Computed values

formula  symmetry  system  theory  theoretical smallest direct gap [eV]
GaAl₂P₃  Imm2, no. 44  in the GaAl₂As₃ lattice  DFT (PBEsol)  1.707